First-principles data

an isolated pair of neutral Cd atoms, lowest electronic state found, head-on collision, by centre-of-mass energy
functional: scalar-relativistic r2SCAN
remark: not checked against measurements
distance of closest approach (at 1 eV): 2.350 Å
distance of closest approach (at 3 eV): 2.090 Å
distance of closest approach (at 10 eV): 1.793 Å
distance of closest approach (at 30 eV): 1.524 Å
distance of closest approach (at 100 eV): 1.235 Å
distance of closest approach (at 300 eV): 0.970 Å

free pair of neutral bromine and indium atoms, lowest state found, impact parameter b = 0, vs. E_cm
functional: scalar-relativistic Hartree-Fock
remark: not checked against measurements
distance of closest approach (at 1000 eV): 0.668 Å
distance of closest approach (at 3000 eV): 0.4721 Å

free pair of neutral potassium and titanium atoms, lowest state found, impact parameter b = 0, vs. E_cm
functional: scalar-relativistic CCSD(T)
remark: not checked against measurements
distance of closest approach (at 10 eV): 1.585 Å
distance of closest approach (at 30 eV): 1.283 Å
distance of closest approach (at 100 eV): 0.957 Å
distance of closest approach (at 300 eV): 0.717 Å
distance of closest approach (at 3000 eV): 0.3159 Å

an isolated pair of neutral Ar and W atoms, lowest electronic state found, head-on collision, by centre-of-mass energy
functional: scalar-relativistic LDA
remark: not checked against measurements; lacks spin-orbit coupling, which matters here
distance of closest approach (at 1 eV): 2.141 Å
distance of closest approach (at 3 eV): 1.876 Å
distance of closest approach (at 10 eV): 1.615 Å
distance of closest approach (at 30 eV): 1.362 Å
distance of closest approach (at 100 eV): 1.074 Å

free pair of neutral magnesium and gold atoms, lowest state found, impact parameter b = 0, vs. E_cm
functional: scalar-relativistic Hartree-Fock
remark: not checked against measurements
distance of closest approach (at 1000 eV): 0.557 Å
distance of closest approach (at 3000 eV): 0.3853 Å

free pair of neutral strontium and niobium atoms, lowest state found, impact parameter b = 0, vs. E_cm
functional: scalar-relativistic CCSD(T)
remark: not checked against measurements; less sure, as one determinant describes the pair poorly
distance of closest approach (at 1 eV): 2.210 Å

free pair of neutral potassium and scandium atoms, lowest state found, impact parameter b = 0, vs. E_cm
functional: scalar-relativistic ωB97M-V
remark: not checked against measurements
distance of closest approach (at 1 eV): 2.391 Å
distance of closest approach (at 3 eV): 1.997 Å
distance of closest approach (at 10 eV): 1.632 Å
distance of closest approach (at 30 eV): 1.312 Å
distance of closest approach (at 100 eV): 0.969 Å
distance of closest approach (at 300 eV): 0.722 Å

free pair of neutral carbon and thallium atoms, lowest state found, impact parameter b = 0, vs. E_cm
functional: scalar-relativistic r2SCAN
remark: not checked against measurements
distance of closest approach (at 300 eV): 0.672 Å
distance of closest approach (at 1000 eV): 0.461 Å
distance of closest approach (at 3000 eV): 0.3051 Å